Within r2SCAN+rVV10, a ruthenium dopant on an iridium site (Ru_Ir) in Ir₄Ba₃Ge₄ (space group I4̄2m, No. 121) (1 in 12) (remark: doubtful: it includes the strain energy of another functional's geometry) is found to have a substitution energy of 0.53 eV.
Within r2SCAN+D3(BJ)-ATM, a (112̄0) slab of ZnHg₂Te₃ (space group P3m1, No. 156) (4.5 Å film) is found to have an ionization potential of 5.33 eV.
The (110) surface of NbRhAu (space group I4mm) (11.9 Å film) was studied in DFT-r2SCAN, where its mean distance to the nearest neighbour equals 2.612 Å, its distance between the film's outermost nuclei equals 9.835 Å and its shortest distance between two atoms equals 2.486 Å.
Within MS-B86bl, a (110) slab of Sr₂P (space group Fd3̄m, No. 227) (11.0 Å film) is found to have a density of states within about 0.2 eV of the Fermi level of 0.339 states/eV per atom.